| Compound | Space group | System | Functional | Remark | Result |
|---|---|---|---|---|---|
| aqueous conversion of [Ni(OH)3(H2O)3]⁻ (octahedral, triplet) to [Ni(OH)3(H2O)2]⁻ (square pyramidal, triplet) | - | water in the balanced reaction taken as liquid | ωB97M-V/SMD//B3LYP-D4 with 12 explicit outer waters and a learned potential's vibrations | not checked against measurements; unsure by about 10 kJ/mol | standard Gibbs energy change at 25 °C 37.0 kJ/mol |
| cubic rocksalt (B1) GaN with 4.17% ytterbium substitution on the cation sublattice | - | 0 GPa, Ga₄₆Yb₂N₄₈ quasirandom supercell, single configuration | HSE06 on r2SCAN+rVV10 geometries | the same calculation in r2SCAN+rVV10 missed its lab check | energy relative to the wurtzite phase 883.7 meV per formula unit |
| BuOH adsorbed on Mo(110), with half a layer of O in threefold hollows (2×1) | - | coverage 0.89 per nm², intact | vdW-DF2 | not checked against measurements | adsorption energy (negative if bound) -0.92 eV |
| amorphous indium zinc oxide with an atomic In:Zn ratio of 1:5 | - | H atom (neighbours Zn at 1.63 Å (which has 3 O), Zn at 1.78 Å (2 O); nearest O at 2.78 and 2.92 Å) at an O vacancy holding one H (charge -1; as H on metal; the missing O was bonded to 4 Zn; nearest metals Zn at 1.8 Å, Zn at 1.9 Å, Zn at 2.2 Å, Zn at 2.8 Å and Zn at 3.4 Å) | LAK on r2SCAN geometries | such values missed their lab check, which had only other elements; a learned potential made the glass; it may ionize in a larger cell; metals trap two of the electrons, and in HSE06 such forms are almost never as stable as charge +1 | quadrupole coupling C_Q of ²H 0.068 MHz; field-gradient asymmetry η 0.26 |
| interstitial Y solute atom in hydrogenated amorphous silicon carbonitride SiCN:H (39% H) | - | charge state +1, averaged over cells | r²SCAN | the glass is a bond-switching model | Bader charge of Y (at the start of migration) 2.07 e; net spin moment (at the start of migration) 0 μB; distance from Y to its nearest atom (at the start of migration) 2.11 Å; strain energy of the glass (at the start of migration) 6.02 eV |
| non-crystalline In–Ga–Zn oxide with [In]:[Ga]:[Zn] = 1:3:6 | - | O atom (bonded to 1 Ga and 3 Zn; to 1 In, 1 Ga and 2 Zn without the defect; 3.33 Å from the defect) at interstitial H (charge +1; as a hydroxyl; nearest metals Ga at 2.3 Å, Zn at 2.5 Å, In at 2.6 Å, In at 2.9 Å and Ga at 2.9 Å) | r²SCAN | not checked against measurements; a learned potential made the glass; without the cell's charged background, about 0.2 eV higher per unit of positive charge; with the core hole its sign may differ | initial-state O 1s binding-energy shift (relative to its element's mean in the defect-free film) -0.33 eV; initial-state O 1s binding-energy shift (relative to the same atom without the defect) -0.18 eV |
| amorphous SiO₂ with 4.1 OH/nm² | - | Mo(CO)6 adsorbed on a full inhibitor layer of pivalic acid (bound by tBuCOOH + OH* → C5H9O2* + H2O; 2.8 per nm²), 1.45 nm² periodic slab model | r2SCAN+rVV10 | one patch of a glass that a learned potential made; the slab has a lower form | shortest distance from the molecule's O to the surface's O 2.96 Å; height of the precursor's Mo above the undisturbed layer's top heavy atom 1.3 Å; net Bader charge of the adsorbed molecule -0.03 e |
| β-Si₃N₄ | - | complex formed by a germanium substitutional on silicon and a nitrogen vacancy defect (Ge_{Si}–v_{N}), N site in a shell of 3 Si, mean radius 1.73 Å, charge states +3 and +2 with net moments of 0 μB and 1 μB respectively | HSE | one charge is never the lowest (negative U); one vibration describes it poorly; such barriers missed their lab check, and real ones can be far lower | Marcus capture barrier (electron capture at charge +3) 1.36 eV; classical capture barrier from the configuration-coordinate curves (hole capture at charge +2) 0.24 eV; Marcus capture barrier (hole capture at charge +2) 0.24 eV |
| the gas-phase ion-pair formation e⁻ + SnH2(CO) → SnH(CO)⁺ + H⁻ + e⁻ | - | - | r2SCAN-D4//ωB97X-D3(BJ) | not checked against measurements | thermochemical threshold energy at 0 K 9.12 eV |
| InGaZnO4 | P2/m | Mg on Zn's site next to Zn on Ga's site, Ga and Zn ordered in rows, charge 0, spin 1/2, about C1 symmetry, nucleus: O with 1 Ga at 1.89 Å, 2 Zn at 1.99 Å and 1 Mg at 2.10 Å, 2.81 Å from the atom with the most spin | HSE | - | net p spin on the atom (in its PAW sphere) 0.026 electrons |
| 7-layer stack of H-MoTe2 in AbA BcB CaC AbA BcB CaC AbA stacking | - | stacking order: bottom → top, anions: uppercase | HSE06 on r2SCAN+rVV10 geometries | not checked against measurements | calculated band gap 1.2 eV |
| single gas-phase pair of neutral Ge and I atoms | - | μ < 0 if I is δ−, lowest-energy electronic solution found | scalar-relativistic r2SCAN | - | dipole moment (1.3 Å apart) 2.45 D; dipole moment (1.4 Å apart) 2.52 D; dipole moment (1.5 Å apart) 2.53 D; dipole moment (1.6 Å apart) 2.46 D; dipole moment (1.8 Å apart) 2.08 D; dipole moment (2 Å apart) 1.38 D |
| amorphous Al2O3 with 7.2 OH per nm² | - | reaction [C2H5O]* + Mo(CO)6 → [C2H5O]Mo(CO)5* + CO at a full inhibitor layer of ethanol (bound by EtOH + OH* → C2H5O* + H2O; 5.4 per nm²), 1.11 nm² cell, gas at 10 Pa | transition-state theory on ωB97M-V//r2SCAN+rVV10 | not checked against measurements; one patch of a glass that a learned potential made; the slab has a lower form; with estimated vibrations | Arrhenius activation energy of the reaction from the adsorbed state (250 °C) 1.58 eV; log10 of the rate constant of the reaction from the adsorbed state in s⁻¹ (250 °C) -3.0; log10 of the reverse rate constant in s⁻¹ (250 °C) 12.6; log10 of the reaction probability per collision (250 °C) -14.1 |
| unsupported (001) thin film of I41/amd anatase TiO₂ with a thickness of 2 metal-atom layers | - | clean surface | HSE06 on r2SCAN+rVV10 geometries | this method missed its lab check; the k-mesh can miss a band edge | ionisation energy (from the bulk band edge, mean of both faces) 7.27 eV |
| gaseous AlMe2(OtBu)⁺ | - | doublet, cation of: (tert-butoxo)dimethylaluminium | ωB97X-D3(BJ) | - | Hirshfeld charge on the Al atom 0.75 e; least positive Hirshfeld charge on one methyl ligand 0.02 e; most positive Hirshfeld charge on one methyl ligand 0.28 e; Hirshfeld charge on the tert-butoxo ligand -0.06 e; Hirshfeld spin population on the Al atom 0.10; lowest Hirshfeld spin population on one methyl ligand 0.15 |
| scission of surface-bound CHCHCHCHCH into surface-bound CHCHCH and C₂H₂ on the Ni/Si termination of NiSi(111) | - | - | harmonic transition-state theory on optB88-vdW//rev-vdW-DF2 | the same calculation in rev-vdW-DF2 missed its lab check on barriers | log10 of the forward rate constant in s⁻¹ (200 °C) 4.4; log10 of the forward rate constant in s⁻¹ (300 °C) 6.0; log10 of the forward rate constant in s⁻¹ (400 °C) 7.1; log10 of the backward rate constant in s⁻¹ (300 °C, per site at unit coverages) -0.1 |